DFT results

Task: estimate the PBEsol on HSE06 geometries result for a hydrogen interstitial defect adjacent to carbon replacing oxygen (Hᵢ–C_{O}) in o-hafnium(IV) oxide (Pca2₁, No. 29) (charge 0, spin 1/2, on the O site with 3 Hf at a mean 2.10 Å, about C1 symmetry, nucleus: Hf with 6 O at 2.05 to 2.27 Å and 1 C at 2.27 Å, 2.27 Å from the atom with the most spin) (remark: this charge is never the stable one; the electron may be partly the host's own; the isotropic part lacks core polarization).
Answer: ¹⁷⁷Hf Fermi contact hyperfine interaction 60.1 MHz and ¹⁷⁷Hf anisotropic hyperfine parameter b (A∥ = a + 2b) 7.04 MHz